A neutral vacancy on the gold sublattice (V_Au) in Sc4AuAg2In [R-3m] (32-atom cell) was studied in DFT (PBEsol), where its density of states within about 0.4 eV of the Fermi level equals 0.974 states/eV per atom.
Sr2CaYMg8Pt4 [Cm] was studied in AM05, where its density of states within about 0.4 eV of the Fermi level equals 0.547 states/eV per atom.
HfCoIn5 [P4/mmm] was studied in r2SCAN meta-GGA, where its density of states within about 0.4 eV of the Fermi level equals 0.434 states/eV per atom.
Within r2SCAN meta-GGA, a neutral silicon-on-germanium antisite defect (Si_Ge) (site 4 of 4) in SnSiGe2 [P3m1] (32-atom cell) is found to have a density of states within about 0.4 eV of the Fermi level of 0.158 states/eV per atom.